First-principles data

A Ti atom (in C8H19O3Ti; bonded to 3 O, and to 2 O of the surface) of the adsorbed product of the step O-Ti(OtBu)3* + H2O → O-Ti(OH)(OtBu)2* + tBuOH (earlier: Ti(OtBu)4 binds at O-H and loses OtBu as tBuOH) on hydroxylated anatase TiO2(001) surface (4.7 terminal OH/nm²) (adsorbed at an areal density of 0.78/nm²) was studied in PBEsol ΔSCF on r²SCAN+rVV10 geometries (remark: its lab check passed, but had no case like this; the real surface's full reconstruction is left out; the product may have lower forms; less sure for a transition metal in a compound), where its ΔBE(Ti 2p3/2) vs. the substrate peak equals -0.50 eV. A surface Ti atom (bonded to 7 Si, and to F and C of the adsorbate; level with the adsorbate-free surface's top heavy atom; one of 2 alike) beside intact adsorbed CF2 on clean (001) face of TiSi2 in the C54 structure (adsorbed at an areal density of 0.64/nm²) was studied in PBEsol ΔSCF on r²SCAN+rVV10 geometries (remark: its lab check passed, but had no case like this; the thin slab distorts; the surface is metastable, as it has a lower form; at best metastable, as a reacted form is lower), where its ΔBE(Ti 2p3/2) vs. the substrate peak equals 0.49 eV.